First-principles data

Y$_{5}$Sc$_{3}$Sb$_{8}$ (R$\bar{3}$m, #166), neutral Sb vacancy (next to 3 Sc and 3 Y), 32-atom supercell, referenced to the pure elements / HSE06 hybrid DFT (remark: doubtful: it includes the strain energy of another functional's geometry) / formation energy: 3.37 eV
Sc$_{8}$CS$_{4}$ (R$\bar{3}$m, #166), neutral S vacancy (site 2 of 2), 26-atom supercell, referenced to the pure elements / BEEF-vdW (remark: doubtful: it includes the strain energy of another functional's geometry) / formation energy: 4.45 eV
Ba$_{6}$PN$_{2}$ (P$\bar{1}$, #2), neutral Ba vacancy (next to 3 N), 36-atom supercell, referenced to the pure elements / DFT (PBEsol) (remark: doubtful: it relaxed to a cell whose proportions differ from the given one's by over 8%) / formation energy: 0.82 eV
MnPd5Bi (P4/mmm), neutral Pd vacancy (12-fold site), 28-atom cell, from the pure elements / PET-OMat-S (machine-learned potential) / formation energy: 1.46 eV
In8PAs6Sb (Cm), neutral In-on-As antisite (site 3 of 6), 32-atom cell, from the pure elements / DFT (PBEsol) (remark: doubtful) / formation energy: 1.70 eV
Y$_{6}$IrO$_{12}$ (R$\bar{3}$, #148), neutral O interstitial, 38-atom supercell, referenced to the pure elements / HSE06 hybrid DFT / formation energy: 1.44 eV
InAl5P3Sb3 (P3m1), neutral Sb vacancy (site 1 of 3), 48-atom cell, from the pure elements / SCAN (remark: doubtful: it includes the strain energy of another functional's geometry) / formation energy: 1.17 eV
Mg$_{7}$YZn$_{5}$ (Cm, #8), neutral Zn vacancy (12-fold site), 26-atom supercell, referenced to the pure elements / HSE06 hybrid DFT (remark: doubtful: it includes the strain energy of another functional's geometry) / formation energy: 1.34 eV
Li$_{3}$LuBr$_{6}$ (C2, #5), neutral Br vacancy (site 2 of 3), 30-atom supercell, referenced to the pure elements / vdW-DF-cx (remark: doubtful: it includes the strain energy of another functional's geometry) / formation energy: 4.61 eV
MgCdS2 (P3m1), neutral Mg-on-Cd antisite (site 1 of 2), 32-atom cell, from the pure elements / SevenNet-l3i5 (machine-learned potential) / formation energy: -1.54 eV
W$_{3}$MoC$_{2}$ (P2/m, #10), neutral H interstitial, 36-atom supercell, referenced to the pure elements / DFT (PBEsol) / formation energy: 0.26 eV
CdHgZn$_{2}$Te$_{4}$ (Amm2, #38), neutral Te vacancy (next to 1 Cd, 1 Hg and 2 Zn), 32-atom supercell, referenced to the pure elements / r2SCAN meta-GGA / formation energy: 1.94 eV
La$_{2}$ZnPtO$_{6}$ (R$\bar{3}$, #148), neutral O vacancy, 30-atom supercell, referenced to the pure elements / r2SCAN meta-GGA / formation energy: 3.00 eV
MgY$_{3}$Pd$_{4}$ (P4/mmm, #123), neutral B interstitial, 32-atom supercell, referenced to the pure elements / SG4 (remark: doubtful: it includes the strain energy of another functional's geometry) / formation energy: 1.06 eV
LaZr$_{2}$Ga$_{2}$ (I4/mmm, #139), neutral Ga-on-Zr antisite defect, 25-atom supercell, referenced to the pure elements / MACE-MPA-0 (machine-learned potential) / formation energy: -0.64 eV
GaAl5 (P-3m1), neutral Ga vacancy, 24-atom cell, Ga-rich / DFT (PBEsol) / formation energy: 0.39 eV
copper indium disulfide (CuInS$_{2}$) (R3m, #160), neutral S vacancy (next to 1 Cu and 3 In), 28-atom supercell, referenced to the pure elements / r2SCAN+rVV10 / formation energy: 2.37 eV
HfRuPdGa (I-4m2), neutral Ga-on-Pd antisite, 32-atom cell, from the pure elements / r2SCAN+SOC (remark: doubtful: it includes the strain energy of another functional's geometry) / formation energy: 1.83 eV
Hg6SSe5 (Cm), neutral Se vacancy (site 4 of 5), 24-atom cell, from the pure elements / HSE06 hybrid DFT (remark: doubtful: it includes the strain energy of another functional's geometry) / formation energy: 1.31 eV
Au$_{4}$AlP$_{10}$ (R3m, #160), neutral Al-on-Au antisite defect (4-fold site), 30-atom supercell, referenced to the pure elements / LAK (remark: doubtful: it includes the strain energy of another functional's geometry) / formation energy: 0.14 eV
dicadmium stannate (Cd$_{2}$SnO$_{4}$) (Pbam, #55), neutral O vacancy (5-fold site), 28-atom supercell, referenced to the pure elements / HSE06 hybrid DFT (remark: doubtful: it includes the strain energy of another functional's geometry) / formation energy: 3.62 eV
Ca2TaPt3Ge4 (P-4m2), neutral Pt vacancy (8-fold site), 30-atom cell, from the pure elements / r2SCAN-L (remark: doubtful: it includes the strain energy of another functional's geometry) / formation energy: 2.54 eV
Y$_{2}$AgGe$_{2}$ (P4/mbm, #127), neutral Ag-on-Y antisite defect, 30-atom supercell, referenced to the pure elements / r2SCAN meta-GGA (remark: doubtful) / formation energy: 3.18 eV
SnGeIn4Se8 (R3m), neutral In vacancy (6-fold site), 28-atom cell, from the pure elements / mBEEF (remark: doubtful: it includes the strain energy of another functional's geometry) / formation energy: 0.96 eV